Calculated properties

At the transition-state theory on optB88-vdW//r2SCAN+rVV10 level, the reaction Ru(PhEt)(Et-chd·H)* + H2 → Ru(Et-chd·H)(H2)* + PhEt on noncrystalline SiO2 having OH at an areal density of 4.1 per nm², plus the surface species produced by O-H* + Ru(PhEt)(Et-chd) → O-Ru(PhEt)(Et-chd·H)* (1.45 nm² slab cell, gas phase at 10 Pa) (remark: not checked against measurements; a lower path may exist; from a constrained structure, not a true saddle; one patch of a glass that a learned potential made; the precursor's own reaction is doubtful; the slab has a lower form; with estimated vibrations) shows a log10 of the net turnover frequency in s⁻¹ at 150 °C, neglecting competing reactions of -21.0, a log10 of the net turnover frequency in s⁻¹ at 250 °C, neglecting competing reactions of -16.3, a log10 of the net turnover frequency in s⁻¹ at 350 °C, neglecting competing reactions of -13.1 and a log10 of the net turnover frequency in s⁻¹ at 450 °C, neglecting competing reactions of -10.8.